Computed values

compound & system & functional & Voronoi atomic spin population ρ [electrons] \\
\hline
Si-I & substitutional C next to interstitial Cr, charge 0, spin 2, about Cs symmetry, nucleus: Si with 4 Si at 2.35 to 2.38 Å, 5.02 Å from the atom with the most spin, mean of 2 alike & PBEsol on HSE06 geometries & 0.019 \\